Simulation summary

At the r2SCAN meta-GGA level, SrHg2In2 (I4/mmm) shows a reflectivity for light of wavelength 450 nm of 58 %, a reflectivity for light of wavelength 550 nm of 62 %, a reflectivity for light of wavelength 633 nm of 62 % and a reflectivity for light of wavelength 650 nm of 63 %.

At the r2SCAN meta-GGA level, NiAu3Zn (Cmcm) shows a reflectivity for light of wavelength 450 nm of 59 %, a reflectivity for light of wavelength 550 nm of 61 %, a reflectivity for light of wavelength 633 nm of 60 % and a reflectivity for light of wavelength 650 nm of 61 %.

According to r2SCAN meta-GGA, TaPd6Ga (P4/mmm) has a reflectivity for light of wavelength 450 nm of 62 %, a reflectivity for light of wavelength 550 nm of 61 %, a reflectivity for light of wavelength 633 nm of 60 % and a reflectivity for light of wavelength 650 nm of 61 %.

According to r2SCAN meta-GGA, Y2Cu4ZnGe3 (P-4m2) has a reflectivity for light of wavelength 450 nm of 47 %, a reflectivity for light of wavelength 550 nm of 47 %, a reflectivity for light of wavelength 633 nm of 46 % and a reflectivity for light of wavelength 650 nm of 48 %.

At the r2SCAN meta-GGA level, Ca2NiPt4Sn3 (P-4m2) shows a reflectivity for light of wavelength 450 nm of 46 %, a reflectivity for light of wavelength 550 nm of 56 %, a reflectivity for light of wavelength 633 nm of 59 % and a reflectivity for light of wavelength 650 nm of 60 %.

At the r2SCAN meta-GGA level, Y2CuAu4Ga3 (P-4m2) shows a reflectivity for light of wavelength 450 nm of 39 %, a reflectivity for light of wavelength 550 nm of 52 %, a reflectivity for light of wavelength 633 nm of 68 % and a reflectivity for light of wavelength 650 nm of 70 %.

At the r2SCAN meta-GGA level, Ti3TaAl2C2 (P3m1) shows a reflectivity for light of wavelength 450 nm of 46 %, a reflectivity for light of wavelength 550 nm of 41 %, a reflectivity for light of wavelength 633 nm of 44 % and a reflectivity for light of wavelength 650 nm of 45 %.

At the r2SCAN meta-GGA level, Sr2Ir5Si4 (Fmmm) shows a reflectivity for light of wavelength 450 nm of 46 %, a reflectivity for light of wavelength 550 nm of 48 %, a reflectivity for light of wavelength 633 nm of 55 % and a reflectivity for light of wavelength 650 nm of 55 %.

According to r2SCAN meta-GGA, Sc4NiPd2Ag (R-3m) has a reflectivity for light of wavelength 450 nm of 28 %, a reflectivity for light of wavelength 550 nm of 38 %, a reflectivity for light of wavelength 633 nm of 48 % and a reflectivity for light of wavelength 650 nm of 50 %.

At the r2SCAN meta-GGA level, NiSnTe (Pmn21) shows a reflectivity for light of wavelength 450 nm of 59 %, a reflectivity for light of wavelength 550 nm of 58 %, a reflectivity for light of wavelength 633 nm of 63 % and a reflectivity for light of wavelength 650 nm of 63 %.

At the r2SCAN+rVV10 level, LaSbOSe2 (P4/nmm) shows a reflectivity for light of wavelength 450 nm of 44 %, a reflectivity for light of wavelength 550 nm of 47 %, a reflectivity for light of wavelength 633 nm of 46 % and a reflectivity for light of wavelength 650 nm of 47 %.

At the r2SCAN meta-GGA level, ScZr2NiCu2Ga3 (Amm2) shows a reflectivity for light of wavelength 450 nm of 51 %, a reflectivity for light of wavelength 550 nm of 50 %, a reflectivity for light of wavelength 633 nm of 51 % and a reflectivity for light of wavelength 650 nm of 51 %.

At the r2SCAN meta-GGA level, YbPtP (P-6m2) shows a reflectivity for light of wavelength 450 nm of 49 %, a reflectivity for light of wavelength 550 nm of 50 %, a reflectivity for light of wavelength 633 nm of 49 % and a reflectivity for light of wavelength 650 nm of 50 %.

At the r2SCAN meta-GGA level, Zr3NbRh2 (P4/mmm) shows a reflectivity for light of wavelength 450 nm of 49 %, a reflectivity for light of wavelength 550 nm of 57 %, a reflectivity for light of wavelength 633 nm of 63 % and a reflectivity for light of wavelength 650 nm of 64 %.

At the r2SCAN meta-GGA level, CaCu2AlSi (Imm2) shows a reflectivity for light of wavelength 450 nm of 49 %, a reflectivity for light of wavelength 550 nm of 51 %, a reflectivity for light of wavelength 633 nm of 49 % and a reflectivity for light of wavelength 650 nm of 49 %.

At the r2SCAN meta-GGA level, Hf5Sn3O (P63/mcm) shows a reflectivity for light of wavelength 450 nm of 46 %, a reflectivity for light of wavelength 550 nm of 50 %, a reflectivity for light of wavelength 633 nm of 49 % and a reflectivity for light of wavelength 650 nm of 48 %.